crystal  symmetry  case  method  remark  result  experiment
MnCoPtPd  Pmm2  -  PET-OMat-S (machine-learned potential)  -  bulk modulus 143 GPa  -
PtPdSe4  P21/c  -  DFT (LDA)  doubtful: it includes the strain energy of another functional's geometry  energy of formation -0.24 eV/atom  -
Pt5Ni3Ge2Si6  Pm  +2.25% uniaxial deformation along [100]  DFT (r2SCAN)  -  density of states within about 0.4 eV of the Fermi level 0.290 states/eV per atom  -
Pb2GeS3  P-3m1  -  SevenNet-l3i5 (machine-learned potential)  without LO-TO splitting  top optical phonon 245 cm-1  -
Li6S2ClI  P4/mmm  -  PBE+D3(BJ)  -  volume 19.1 Å³/atom  -
SnSTe  R3m  under 2 GPa  rev-vdW-DF2  -  volume 26.3 Å³/atom  -
VSeTe  -  isolated sheet, +3% in-plane uniaxial strain perpendicular to the shortest lattice vector  DFT-PBEsol  -  density of states within about 0.2 eV of the Fermi level 0.395 states/eV per atom; spin polarisation near the Fermi level -20.37 %; largest spin moment on one atom 0.798 μB; energy relative to the unstrained cell 6.276 meV/atom; uniaxial stress, positive in tension 2.011 N/m  -
In3BN4  Pm  -  hybrid DFT (HSE06)  -  computed smallest direct gap 0.988 eV  -
TiGeSi  Fdd2  (001) plane strained biaxially by -1.6%  DFT-PBEsol  -  longest distance from Ge to its first shell of neighbours 2.811 Å; strain normal to the (001) plane 0.382 %  -
Ti2IrPtSi4  Pm  -  PET-OMat-S (machine-learned potential)  -  energy of formation -0.51 eV/atom  -
Ti3Sn  Pm-3m  -  DFT-PBE  -  elastic constant C44 85.80 GPa; Poisson's ratio (Hill average) 0.350  -
CsO3Cl  R3m  -  DFT (LDA)  -  elastic constant C33 32.04 GPa; elastic constant C44 12.58 GPa; Poisson's ratio (Hill average) 0.283; longitudinal speed of sound in a polycrystal 3.253 km/s; transverse speed of sound in a polycrystal 1.790 km/s; elastic Debye temperature 227.6 K  -
SnPt2ReS8  Cm  -  DFT (LDA)  doubtful: it includes the strain energy of another functional's geometry  energy of formation -0.40 eV/atom  -
alpha-silicon nitride  -  -2.4% uniaxial deformation along [0001]  DFT-PBE  -  mean transverse strain 0.537 %  -
rocksalt cadmium sulfide  Fm-3m  -  DFT (LDA)  -  shear modulus (Hill average) 39.75 GPa; Young's modulus (Hill average) 104.9 GPa; energy relative to the wurtzite structure 14.11 meV/atom; Poisson's ratio (Hill average) 0.319; longitudinal speed of sound in a polycrystal 4.876 km/s; transverse speed of sound in a polycrystal 2.514 km/s  CdS (P63mc): Young's modulus 42 GPa, longitudinal speed of sound 4.5 km/s (single crystal, 300 K, piezoelectrically active mode); CdS (hexagonal, P63mc): shear modulus 15 GPa (293 K, polycrystal average from single-crystal data), Poisson's ratio 0.38 (polycrystal, 293 K); CdS (hexagonal, class 6mm, P63mc): transverse speed of sound 1800 m/s (piezoelectrically stiffened shear mode v4D)
InB2N3  Cmcm  -  r2SCAN+rVV10  -  computed band gap 1.07 eV  -
Na2PbSn  P63/mmc  -  optB86b-vdW  -  energy of formation -0.13 eV/atom  -
ordered ZnIn0.5Al1.5O4  R-3m  -  HSE06@PBE  -  computed band gap 4.53 eV  -
magnesium gallate  R3m  -  DFT-PBE  -  volume 10.8 Å³/atom  -
CdMnS2  R3m  -  DFT-PBEsol  not the ground state  volume 22.9 Å³/atom  -
Li6CoMnN4  I222  -  WC  doubtful  density of states within about 0.4 eV of the Fermi level 0.407 states/eV per atom; shear modulus (Hill average) 72.70 GPa; Young's modulus (Hill average) 178.9 GPa; Poisson's ratio (Hill average) 0.231; longitudinal speed of sound in a polycrystal 7.913 km/s; transverse speed of sound in a polycrystal 4.682 km/s  -
YMg3Si2  P6/mmm  under 1 GPa  DFT (LDA)  -  density of states within about 0.2 eV of the Fermi level 0.448 states/eV per atom  -
Ta6O13  C2/m  (001) plane strained biaxially by +2.4%  DFT-PBE  -  volume 14.3 Å³/atom  -
CrFe4  C2/m  +3.6% uniaxial deformation along [001]  DFT-PBEsol  doubtful  net moment 1.63 μB/atom  -